We ran RPBE on H diffusion in bulk bcc Mo (remark: the same calculation in r2SCAN missed its lab check) and found that its activation energy for diffusion (including any defect formation energy) is 0.16 eV.

We ran RPBE on P diffusion along the Σ5 (310)[001] symmetric tilt grain boundary in fcc Cu (remark: the same calculation in r2SCAN missed its lab check) and found that its Q = E_f + Em along [001] (E_f = 0 if no defect must form) is 0.52 eV.

When B diffusion along the Σ11 (113)[1-10] symmetric tilt grain boundary in fcc Rh is calculated with DFT-PBEsol (remark: the same calculation in r2SCAN missed its lab check), the Q = E_f + Em along [1-10] (E_f = 0 if no defect must form) is 2.15 eV, the Q = E_f + Em along [33-2] (E_f = 0 if no defect must form) is 2.53 eV, the activation energy in the easiest direction minus the bulk value is -0.15 eV and the ΔQ + E_seg for the direction of lowest activation energy, with ΔQ = Qgb − Q_bulk is -1.14 eV.

We ran DFT-r2SCAN on Ta diffusion in bulk hcp Ru (remark: this method missed its lab check) and found that its activation energy for diffusion (including any defect formation energy) is 5.10 eV.